DFT results

Crystal; Symmetry; Functional; Remark; Formation enthalpy [eV atom⁻¹]; experiment
tetragonal CaSnPb2; P4/mmm, no. 123; DFT (r2SCAN); -; -0.38; -
rhombohedral In2Ga3As3Bi2; R3m, no. 160; PET-OMat-S (machine-learned potential); -; -0.07; -
1T-NiTe2; -; DFT (PBE); doubtful: it includes the strain energy of another functional's geometry; -0.22; formation enthalpy -21 kcal/mol (298 K)
tetragonal V4SiSb2; I4/mcm, no. 140; DFT (PBE); -; -0.31; -
tetragonal Sc3GaN4; P4/mmm, no. 123; DFT (PBEsol); -; -1.55; -
trigonal MgCd3Se2Te2; P3m1, no. 156; DFT (LDA); doubtful: it includes the strain energy of another functional's geometry; -0.53; -
trigonal Sn3C2Ge; P3m1, no. 156; rSCAN; doubtful: it includes the strain energy of another functional's geometry; 0.72; -
rhombohedral AlNbC2; R-3m, no. 166; DFT (PBE); -; -0.09; -